Computed values

formula	symmetry	functional	result
Ge1 Pd6 Sn2	P-6, no. 174	r²SCAN	bulk modulus B 144 GPa
low-temperature phase MnBi	-	r²SCAN with spin-orbit coupling, self-consistent	magnetic anisotropy energy density K calculated self-consistently with r²SCAN 1.10 MJ/m³; MAE per magnetic atom (r2SCAN, self-consistent) 0.335 meV
Cu8 Ga3 Ti5	P4/mmm, no. 123	r²SCAN	atomic volume 13.7 Å^3/atom
HfMn3Rh4	Im-3m	r²SCAN	bulk modulus B 185 GPa